crystal & symmetry & case & method & cleavage energy [J/m²] \\
\hline
VSn2S5Se & Cm & sheet, 1 layer & rVV10 & 0.37 \\
Ga4S2SeTe & Pm & nanosheet, 3-layer-thick film & rVV10 & 0.32 \\
titanium disulphide (TiS2) & P63mc & nanosheet, 2-layer-thick film & r2SCAN+D3(BJ) & 0.42 \\
α-germanium(II) sulfide & - & nanosheet, 4-layer-thick film & r2SCAN+rVV10 & 0.49 \\
O6Sb2U & C2/m & nanosheet, 2-layer-thick film & rVV10 & 0.67 \\
SSe3Sn2 & Cm & nanosheet, 1L & r2SCAN+D3(BJ) & 0.29 \\
PbO & Pnma & sheet, 4 layers & rev-vdW-DF2 & 0.29 \\
Bi2Se2Te & R3m & nanosheet, 1L & rVV10 & 0.43 \\